Within DFT-r2SCAN, a Ga dopant on a Fe site (Ga_Fe) in Ba3FeO4 (#167) (1 in every 4 substituted) is found to have a maximum spin magnetic moment on a single atom of 3.214 μ_B.

Within DFT-PBEsol, a Cd dopant on a Ti site (Cd_Ti) (next to 9 Pd and 5 Ti) in Ti3Pd5 (#123) (dopant: Cd, 16.7%) is found to have a density of states within about 0.4 eV of the Fermi energy of 0.689 states/eV per atom.

Cr substituting for Mo in MoN (P3m1) (1 in 18) was studied in HSEsol, where its net spin magnetic moment per cell equals 3.658 μ_B and its maximum spin magnetic moment on a single atom equals 3.083 μ_B.

Within DFT-PBEsol, SrTeO4 (#13) is found to have a calculated energy gap of 1.88 eV.